Computed values

r2SCAN meta-GGA run on manganese cobalt iridium boride Mn₂Co₈Ir₁₀B (R3̄m, no. 166) finished: crystal density = 15.41 g/cm3, formation energy ΔEcp relative to the most competing phases = 85 meV atom⁻¹, E_coh per atom = 5.84 eV/atom, N(EF) = 0.63 per eV per atom
r2SCAN meta-GGA run on strontium ruthenium oxide Sr₃Ru₃O₁₃ (P1̄, no. 2) finished: crystal density = 4.85 g/cm3, formation energy ΔEcp relative to the most competing phases = 21 meV atom⁻¹, E_coh per atom = 4.92 eV/atom, N(EF) = 0.27 per eV per atom
r2SCAN meta-GGA run on intermetallic Ba₄Pd (Cmcm, no. 63) finished: crystal density = 4.14 g/cm3, formation energy ΔEcp relative to the most competing phases = 57 meV atom⁻¹, E_coh per atom = 2.68 eV/atom, N(EF) = 0.72 per eV per atom
r2SCAN meta-GGA run on rubidium manganese zinc arsenide RbMnZnAs₂ (Pnma, no. 62) finished: crystal density = 5.05 g/cm3, formation energy ΔEcp relative to the most competing phases = 117 meV atom⁻¹, E_coh per atom = 2.67 eV/atom, N(EF) = 0.32 per eV per atom
r2SCAN meta-GGA run on pseudobrookite-type MgO₅Ti₂ finished: crystal density = 3.67 g/cm3, formation energy ΔEcp relative to the most competing phases = -2 meV atom⁻¹, E_coh per atom = 6.43 eV/atom; vs expt.: density 3.66 g/cm³
r2SCAN meta-GGA run on Mg2ZnBN3 (P63/mmc) finished: crystal density = 3.28 g/cm3, formation energy ΔEcp relative to the most competing phases = 6 meV atom⁻¹, E_coh per atom = 4.50 eV/atom
r2SCAN meta-GGA run on lanthanum nickel zinc carbide La₄₇Ni₁₅ZnC (Cm, no. 8) finished: crystal density = 6.50 g/cm3, formation energy ΔEcp relative to the most competing phases = 27 meV atom⁻¹, E_coh per atom = 4.27 eV/atom, N(EF) = 1.02 per eV per atom
r2SCAN+rVV10 run on 1T-PtS2 (P-3m1) finished: crystal density = 7.68 g/cm3, formation energy ΔEcp relative to the most competing phases = -100 meV atom⁻¹, E_coh per atom = 4.51 eV/atom; vs expt.: density 7.83 g/cm³, cohesive energy 4.25 eV per atom (heats of formation)